We ran r2SCAN meta-GGA on Ag3PSe4 in P-43n and found that its electron effective mass is 0.17 electron masses.

When C7H8O3 in P-1 is calculated with r2SCAN+rVV10, the electron effective mass is 12.00 electron masses.

When C4H4AgN3O2 in Pca21 is calculated with r2SCAN+rVV10, the electron effective mass is 11.00 electron masses.

When RhK4O5 in I4 is calculated with r2SCAN meta-GGA, the electron effective mass is 38.00 electron masses.

We ran r2SCAN+U on Cr2Li6O7 in P-1 and found that its electron effective mass is 12.00 electron masses.

When Ba(ClO3)2·H2O in C2/c is calculated with r2SCAN meta-GGA, the electron effective mass is 2.60 electron masses.

We ran r2SCAN meta-GGA on Nb2SrO4 in Pbcm and found that its electron effective mass is 0.98 electron masses.

We ran r2SCAN meta-GGA on Cd3P2O8 in P21/c and found that its electron effective mass is 0.41 electron masses.

We ran r2SCAN+rVV10 on TcLi2I6 in R-3 and found that its electron effective mass is 3.10 electron masses.

When ULi3N3 in Pm-3m is calculated with r2SCAN meta-GGA, the electron effective mass is 0.70 electron masses.

When SbPF6 in Pm is calculated with r2SCAN+rVV10, the electron effective mass is 2.50 electron masses.

When Sr2Zn(SeO3)3 in P-1 is calculated with r2SCAN meta-GGA, the electron effective mass is 4.30 electron masses.

We ran r2SCAN meta-GGA on RuBi2O6 in C2/m and found that its electron effective mass is 3.00 electron masses.

We ran r2SCAN+rVV10 on C8H10Cu2I3NO2 in P-1 and found that its electron effective mass is 6.00 electron masses.

We ran r2SCAN meta-GGA on tetragonal Tb2Ge2O7 and found that its electron effective mass is 0.46 electron masses.

When Hg2LiKCl6 in R-3 is calculated with r2SCAN+rVV10, the electron effective mass is 0.65 electron masses.